Simulation summary

formula; space group; system; theory; direction-averaged μe at 300 K [cm²/(V s)]; average in-plane electron mobility at 300 K (strain plane) [cm²/(V s)]; electron mobility μe normal to the strain plane at 300 K [cm²/(V s)]; one-third of the trace of the hole mobility tensor at 300 K [cm²/(V s)]; mean in-plane hole mobility at 300 K (plane of strain) [cm²/(V s)]; 300 K hole mobility in the direction normal to the strained plane [cm²/(V s)]
zinc blende SiGe; F-43m, No. 216; +0.5% isotropic strain within the (111) plane; PBEsol on HSE06 bands with spin–orbit coupling; 894.1; 927.8; 826.8; 1975; 1117; 3690